First-principles data

Compound & Space group & Method & Remark & Result \\
\hline
delafossite CuGaO2 & R-3m & mBEEF & - & energy of formation -1.51 eV per atom \\
RbBa2O6At & No. 148 & HISS+SOC & - & calculated smallest direct gap 4.633 eV; hole mass (harmonic mean over directions) 1.813 m_e \\
Mo2Si & No. 140 & r2SCAN & - & resistivity from phonons at 300 K (in the basal plane) 51.55 μΩ cm; resistivity from phonons at 300 K (along c) 21.88 μΩ cm; electron-phonon coupling constant λ 0.684; electrons' mean free path at 300 K 3.016 nm \\
CaAgCuSi2 & No. 119 & PBEsol & - & bulk modulus 96 GPa \\
MgFeO2 & No. 123 & MACE-MPA-0 (machine-learned potential) & - & volume 10.6 Å³ per atom \\
ordered NaLiS0.5Se0.5 & No. 99 & HSE06 & - & calculated smallest direct gap 3.730 eV \\
In2AlN2Sb & No. 156 & MACE-MPA-0 (machine-learned potential) & doubtful: the cell is unstable against strain in DFT & bulk modulus 48 GPa \\
LaHI2 & R3m & HSE06+D3 & - & density 5.354 g/cm³; mean distance to the nearest neighbour 2.843 Å; lattice constant a 4.211 Å; lattice constant c 23.86 Å; mean distance from the I site to its 6 nearest neighbours 3.256 Å \\